Calculated properties

## tetragonal AgGdOSe [#129]
DFT (r2SCAN) results
B0: 81 GPa

## tetragonal AlNi3Ge2 [#123], under 2.5 GPa pressure
DFT-PBEsol results
volume per atom: 12.0 Å^3/atom

## trigonal RhCoNaF6 [#149]
PET-OMat-S (machine-learned potential) results
modulus of rigidity (Hill average): 18.38 GPa
Hill-averaged Young's modulus: 47.45 GPa
C11: 84.91 GPa
C12: 39.88 GPa
C13: 24.51 GPa
C33: 35.40 GPa

## hexagonal CuLa [#194]
hybrid DFT (HSE06) results
calculated band-gap energy: 0.00 eV